First-principles data

We ran r2SCAN+rVV10 on B substituting for N (next to 2 Hf and 4 Y) in Y₄HfN₅ (I4/m, No. 87) (on 1 of 15 sublattice sites) and found that its DOS within ~0.4 eV of EF is 0.112 states/eV per atom.

We ran DFT (LDA) on TiVO₄ (Pmma, No. 51) and found that its DOS within ~0.4 eV of EF is 0.376 states/eV per atom, its spin polarization near EF is 79.94 % and its maximum local spin moment is 0.940 μB.

We ran DFT-PBEsol on Ga substituting for Al (site 3 of 4) in TiNi₂Al₅ (P2/m, No. 10) (on 1 of 20 sublattice sites) and found that its DOS within ~0.4 eV of EF is 0.611 states/eV per atom.

We ran DFT (r2SCAN) on Cl substituting for Se (next to 1 Hf and 2 Ti) in a sheet of HfTi₂VSe₈ (on 1 of 16 sublattice sites) and found that its DOS within ~0.4 eV of EF is 0.268 states/eV per atom, its spin polarization near EF is 70.50 %, its net μ_spin per cell is 3.306 μB and its maximum local spin moment is 1.597 μB.